Calculations on gaseous Si3H8 (name: trisilane) with ωB97M-V without VV10//ωB97X-D3(BJ) yield an electric dipole moment of 0.11 D. With r²SCAN+rVV10, we obtain for wurtzite Al0.75Sc0.25N doped with 8.33% B on the cation sites ((0001) monodomain film, in-plane biaxial strain 0%, a single quasi-random Al32Sc12B4N48 configuration) (remark: this method missed its lab check) an effective piezoelectric coefficient d33,f of a clamped film along the film normal of 9.18 pm/V. Calculations on the gas-phase reaction H2O + Si(NH2)(OSiH3)3 → NH3 + Si(OH)(OSiH3)3 (second reactant: a molecular model of an amino group on oxide; surface modeled: silicon oxynitride) with transition-state theory with Eckart tunneling on ωB97M-V//ωB97X-D3(BJ) (remark: not checked against measurements) yield a log10 per-collision reaction probability (HPL, 100 °C) of -18.5, a log10 per-collision reaction probability (HPL, 200 °C) of -15.9, a log10 per-collision reaction probability (HPL, 300 °C) of -14.2 and a log10 per-collision reaction probability (HPL, 400 °C) of -12.9. Calculations on an inhibitor layer of aniline (bound by aniline → C6H6N* + H*, opening a bond of the surface) on amorphous Si3N4 bearing 4.3 fluorine atoms and 4.3 NH groups per square nanometer (surface cell area 1.16 nm²) with optB88-vdW//r²SCAN+rVV10 (remark: r2SCAN+rVV10 missed its lab check on layers' densities and losses; one patch of a glass that a learned potential made; the slab has a lower form; this layer may not form) yield a full-layer coverage, until sites run out or further molecules gain over 0.8 eV less than the first of 3.4 molecules per nm². Calculations on gaseous ReCl⁺ (sextet, cation of: rhenium monochloride) with ωB97X-D3(BJ) yield a Re-Cl internuclear distance of 2.167 angstrom. Calculations on the surface reaction MoF5* + SiCl3* ⟶ MoF4* + SiCl3F* on the Si-terminated Mo3Si(110) slab with harmonic transition-state theory on RPBE//rev-vdW-DF2 (remark: a bond is so stretched that an adsorbate may be little more than its pieces; further bonds break past the saddle) yield a common logarithm of the rate constant of the back reaction in s⁻¹ per site, at 300 °C and unit coverages of 1.0. Calculations on the gas-phase dissociative electron attachment e⁻ + Ti(NMe2)2(OH) → Ti(NMe2)2 + OH⁻ with PBE0-D3(BJ)//ωB97X-D3(BJ) (remark: not checked against measurements) yield a thermochemical threshold E_th(0 K) of 3.52 eV. Calculations on wurtzite AlN co-doped with Zn (16.7% of cation sites) and Hf (16.7% of cation sites) ((0001) layer biaxially strained by 0%, one Al32Zn8Hf8N48 quasirandom cell, no configurational averaging) with r²SCAN+rVV10 (remark: this method missed its lab check) yield an optical dielectric constant normal to the c-axis of 5.06 and an optical dielectric constant along the c-axis of 5.28.